Computed values

Sr2La2CoRh in Amm2, 1 + 1 superlattice; SevenNet-l3i5 (machine-learned potential); highest zone-centre vibration of the computed cell: 116.8 cm⁻¹
VWB2 in Imm2; PET-OMat-S (machine-learned potential); highest zone-centre vibration of the computed cell: 660.4 cm⁻¹